DFT results

When Ca4IrBi in C2/c is calculated with r²SCAN, the magnetic moment is 0.03 μ_B/atom.
When AgNpO2(SeO3) in P-1 is calculated with r²SCAN, the magnetic moment is 0.25 μ_B/atom.
When trigonal Hf3NbZn8 in P3m1 is calculated with r²SCAN, the magnetic moment is 0.29 μ_B/atom.
We ran r²SCAN on tetragonal Mn6CoPt in P4/mmm and found that its magnetic moment is 0.88 μ_B/atom.
We ran r²SCAN+U on orthorhombic CaCoSi4O10 in Ccce and found that its magnetic moment is 0.19 μ_B/atom.
We ran r²SCAN+U on orthorhombic MnIrO4 in Cmmm and found that its magnetic moment is 0.35 μ_B/atom.
We ran r²SCAN on monoclinic TlCuAlF6 in C2 and found that its magnetic moment is 0.11 μ_B/atom.
We ran r²SCAN on monoclinic BaGa(PO4)2 in C2/m and found that its magnetic moment is 0.08 μ_B/atom.
When Hf3Fe8Ir in R3m is calculated with r²SCAN, the magnetic moment is 1.51 μ_B/atom.
When monoclinic Ca2MnTaO6 in P2_1/m is calculated with r²SCAN+U, the magnetic moment is 0.00 μ_B/atom.
When VRhAl2 in P4/mmm is calculated with r²SCAN, the magnetic moment is 0.00 μ_B/atom.
We ran r²SCAN+rVV10 on triclinic C20H26CuN4O8 in P-1 and found that its magnetic moment is 0.00 μ_B/atom.
When tetragonal europium disilicide in I4_1/amd is calculated with r²SCAN, the magnetic moment is 0.00 μ_B/atom.
We ran r²SCAN+rVV10 on monoclinic Na2PuZr2Te6 in C2/m and found that its magnetic moment is 0.00 μ_B/atom.
We ran r²SCAN+rVV10 on RbLa2Cl8 in Cmmm and found that its magnetic moment is 0.00 μ_B/atom.
When FeCoRhZn in F-43m is calculated with r²SCAN, the magnetic moment is 1.21 μ_B/atom.
We ran r²SCAN on FeRh4CuIn2 in P4/mmm and found that its magnetic moment is 0.61 μ_B/atom.
When triclinic MgCr3(SO4)6 in P1 is calculated with r²SCAN+U, the magnetic moment is 0.24 μ_B/atom.
When tetragonal AlRh2O6 in P4_2/mnm is calculated with r²SCAN, the magnetic moment is 0.00 μ_B/atom.
We ran r²SCAN+rVV10 on monoclinic Ni2CoSe6 in C2/m and found that its magnetic moment is 0.00 μ_B/atom.
We ran r²SCAN+U on tetragonal Rb4NpF10 in I4/m and found that its magnetic moment is 0.07 μ_B/atom.
When hexagonal Fe6Ge2B in P-62m is calculated with r²SCAN, the magnetic moment is 1.52 μ_B/atom.
We ran r²SCAN+U on AcCrMoO6 in P312 and found that its magnetic moment is 0.33 μ_B/atom.
We ran r²SCAN on Na3Sc3RhO8 in R-3m and found that its magnetic moment is 0.00 μ_B/atom.
We ran r²SCAN+U on monoclinic FeInVF6 in C2 and found that its magnetic moment is 0.00 μ_B/atom.
We ran r²SCAN on Na2NpF6 in C2 and found that its magnetic moment is 0.00 μ_B/atom.
We ran r²SCAN on LaCo3Ga2 in P6/mmm and found that its magnetic moment is 0.00 μ_B/atom.
When BaLaSi in Pnma is calculated with r²SCAN, the magnetic moment is 0.29 μ_B/atom.
We ran r²SCAN on hexagonal TiCrNi6 in P-6m2 and found that its magnetic moment is 0.00 μ_B/atom.
We ran r²SCAN on tetragonal La2CrPdAs2O2 in P-4m2 and found that its magnetic moment is 0.00 μ_B/atom.
We ran r²SCAN+rVV10 on orthorhombic Rb2MnS2 in Ibam and found that its magnetic moment is 0.00 μ_B/atom.
When Sr2Ag3RuO6 in C2/m is calculated with r²SCAN, the magnetic moment is 0.00 μ_B/atom.